At the HSE06 ΔSCF on r2SCAN+rVV10 geometries level, a surface Mg atom (bonded to 5 O, and to Cl of the adsorbate; 0.2 Å above the adsorbate-free surface's top heavy atom) beside reacted HCl (split into Cl (on Mg) and H (on O)) on bare MgO(100) (coverage 0.71 per nm²) (remark: its lab check passed, but had no case like this; its calibration, in a metal, may not carry over; other products may be lower) shows a core-level Mg 2p3/2 binding energy (from the vacuum level of the adsorbate-free surface, calibrated to one measured line) of 53.89 eV.
According to PBEsol ΔSCF on r2SCAN+rVV10 geometries, a Mg atom (bonded to 4 C, and to 2 Ru of the surface) of intact adsorbed MgCp2 on bare RuAl(110) (coverage 1.00 per nm²) (remark: its lab check passed, but had no case like this; partly dissociated, with a bond stretched by over 18%; its calibration, in a metal, may not carry over; at best metastable, as a reacted form is lower) has a core-level Mg 2p3/2 binding energy (from the Fermi level, calibrated to one measured line) of 50.06 eV.